First-principles data

When ordered Hf₀.₅Zr₀.₅O₂ (P2₁) is calculated with DFT (PBE), the smallest separation between any zirconium atom and another atom is 2.061 Å. We ran DFT (PBEsol) on Sr₂HfZrO₆ (C2/m) and found that its smallest separation between any zirconium atom and another atom is 2.087 Å.